PBEsol gives the band of the symmetric N-H stretch of hydrogen-bonded NH2 bonded to N (one mode per cell) at the reacting site after the step N-MoF5* + N2H4 → N-MoF4(NHNH2)* + HF (earlier: MoF6 binds at N-H and loses F as HF; one surface proton had also moved) on β-Si3N4(0001) functionalized with NH2 at 6.0/nm² and NH at 6.0/nm² (1.5 nm² supercell) (remark: such values missed their lab check in r2SCAN+rVV10; the product may have lower forms) a harmonic wavenumber of 3286 cm^-1.
r2SCAN predicts that a regular Si-Si bond near the interface of SiO2 on Si0.5Ge0.5(001) strained to Si (1.6 Å into the Si0.5Ge0.5 from interface 1, total charge 0, reaction: Si-Si + H2 → Si-H + H-Si) (remark: one path at one site in one model; the reactants have a lower arrangement; not checked against measurements) has a forward barrier height of 1.55 eV and a ΔE_rxn of -0.02 eV.